| formula | case | functional | remark | transition level above valence band of amorphous In2O3 (+3/+2) [eV] | transition level above valence band of amorphous In2O3 (+2/+1) [eV] |
|---|---|---|---|---|---|
| O-deficient site (V_O) with added N close to the a-HfO2/a-In2O3 interface | 0.0 Å into the amorphous HfO2 from interface 1 | TASK | one site in one model; a metastable level in HSE06; includes a wider rearrangement of the stack; the same calculation in HSE06 missed its lab check | 0.95 | 1.11 |